Calculated properties

- orthorhombic Nb$_4$As$_3$ (space group Cmcm): r2SCAN stiffness coefficient c$_{13}$ 101 GPa
- triclinic Fe$_3$As$_2$O$_{16}$ (space group P$\bar{1}$): r2SCAN+U stiffness coefficient c$_{45}$ 7.7 GPa, stiffness coefficient c$_{46}$ 10.4 GPa, stiffness coefficient c$_{56}$ 8.3 GPa
- tetragonal NiSrN (space group P4$_2$/mmc): r2SCAN stiffness coefficient c$_{11}$ 239 GPa, stiffness coefficient c$_{12}$ 37.6 GPa, stiffness coefficient c$_{13}$ 55.4 GPa, stiffness coefficient c$_{33}$ 153 GPa, stiffness coefficient c$_{44}$ 39.1 GPa, stiffness coefficient c$_{66}$ 28.8 GPa
- hexagonal Co$_7$V (space group P$\bar{6}$m2): r2SCAN stiffness coefficient c$_{12}$ 176 GPa, stiffness coefficient c$_{44}$ 95.0 GPa
- hexagonal Ga$_2$Au$_2$ZrLa (space group P$\bar{6}$m2): r2SCAN stiffness coefficient c$_{33}$ 123 GPa
- orthorhombic NiPrGe (space group Pnma): r2SCAN stiffness coefficient c$_{11}$ 101 GPa
- CaZnFe(AsO4)2(O2) (space group P-1): r2SCAN+U stiffness coefficient c$_{34}$ 0.4 GPa
- orthorhombic ScPdBaS$_3$ (space group Cmcm): r2SCAN stiffness coefficient c$_{44}$ 18.8 GPa
- triclinic Mn$_3$ZnO$_{10}$ (space group P1): r2SCAN+U+rVV10 stiffness coefficient c$_{24}$ 0.0 GPa, stiffness coefficient c$_{25}$ 1.4 GPa, stiffness coefficient c$_{26}$ 0.4 GPa, stiffness coefficient c$_{34}$ -0.2 GPa, stiffness coefficient c$_{35}$ 2.0 GPa, stiffness coefficient c$_{36}$ -1.4 GPa
- trigonal Cu$_4$Sr$_3$Ba (space group P3m1): r2SCAN+rVV10 stiffness coefficient c$_{14}$ 0.1 GPa
- tetragonal Sn$_3$Pd$_4$MgSr$_2$ (space group P$\bar{4}$m2): r2SCAN stiffness coefficient c$_{44}$ 6.9 GPa
- rhombohedral TiP$_3$TeO$_{12}$ (space group R3c): r2SCAN stiffness coefficient c$_{12}$ 95.9 GPa
- orthorhombic Ga$_9$Cu$_2$Ca$_3$ (space group Immm): r2SCAN stiffness coefficient c$_{66}$ 63.4 GPa
- cubic Nb$_3$CaBa$_4$O$_{12}$ (space group Im$\bar{3}$m): r2SCAN stiffness coefficient c$_{12}$ 91.3 GPa
- CrRuO4 (space group Cmmm): r2SCAN+U stiffness coefficient c$_{66}$ 18.0 GPa
- orthorhombic NiMnAs$_2$ (space group Pmn2$_1$): r2SCAN stiffness coefficient c$_{13}$ 28.3 GPa, stiffness coefficient c$_{33}$ 102 GPa
- HfCo4Cu (space group F-43m): r2SCAN stiffness coefficient c$_{44}$ 53.6 GPa
- CoNi (space group C2/m): r2SCAN stiffness coefficient c$_{66}$ 51.5 GPa, stiffness coefficient c$_{35}$ -9.0 GPa
- orthorhombic Cu$_2$NiZr$_3$ (space group Cmmm): r2SCAN stiffness coefficient c$_{66}$ 30.1 GPa
- tetragonal W$_5$Sb$_4$ (space group I4/m): r2SCAN stiffness coefficient c$_{13}$ 60.2 GPa, stiffness coefficient c$_{33}$ 102 GPa
- tetragonal RhMnO$_4$ (space group I4$_1$md): r2SCAN+U stiffness coefficient c$_{66}$ 19.2 GPa
- trigonal PtMnGeO$_6$ (space group P$\bar{3}$1c): r2SCAN+U stiffness coefficient c$_{12}$ 117 GPa, stiffness coefficient c$_{13}$ 112 GPa, stiffness coefficient c$_{33}$ 242 GPa, stiffness coefficient c$_{15}$ -23.2 GPa
- trigonal ScMn$_2$O$_6$ (space group P$\bar{3}$1m): r2SCAN+U stiffness coefficient c$_{44}$ 51.3 GPa, stiffness coefficient c$_{15}$ 1.5 GPa
- monoclinic Rh$_2$Ni$_3$B$_2$ (space group C2/m): r2SCAN stiffness coefficient c$_{46}$ 2.3 GPa
- monoclinic SRO (space group C2/c): r2SCAN (remark: elastically unstable) stiffness coefficient c$_{66}$ -16.8 GPa, stiffness coefficient c$_{35}$ 1.6 GPa
- orthorhombic MnV$_5$ (space group Cmmm): r2SCAN stiffness coefficient c$_{13}$ 55.3 GPa
- SrPd2GaSn (space group P4/nmm): r2SCAN stiffness coefficient c$_{44}$ 13.1 GPa
- rhombohedral MnTi$_3$P$_6$O$_{24}$ (space group R3): r2SCAN+U stiffness coefficient c$_{15}$ -0.7 GPa
- tetragonal Sn$_3$AuPd$_4$Sr$_2$ (space group P$\bar{4}$m2): r2SCAN stiffness coefficient c$_{44}$ 10.1 GPa
- Mg8Ag2Au (space group C2/m): r2SCAN stiffness coefficient c$_{46}$ 2.0 GPa
- Ca2Ni4Ga3Ge (space group P-4m2): r2SCAN stiffness coefficient c$_{66}$ 26.0 GPa
- tetragonal BiVTi (space group I4/mmm): r2SCAN+rVV10 (remark: elastically unstable) stiffness coefficient c$_{11}$ 106 GPa, stiffness coefficient c$_{12}$ 45.3 GPa